First-principles data

Cd3HgSe3S (Amm2) / Stillinger-Weber (force field) / shear modulus (Hill average): 29.62 GPa / Young's modulus (Hill average): 75.50 GPa / highest zone-centre vibration of the computed cell: 342.8 cm⁻¹ / energy of mixing from Cd3HgS4 and Cd3HgSe4 in the Amm2 structure: 1.709 meV/atom / Poisson's ratio (Hill average): 0.274 / longitudinal speed of sound in a polycrystal: 3.921 km/s
Mn1 Pd1 Pt14 (#123) / PBEsol+DMFT / largest lasting moment of a d shell in the paramagnet: 3.619 μB / largest instantaneous moment of a d shell: 3.740 μB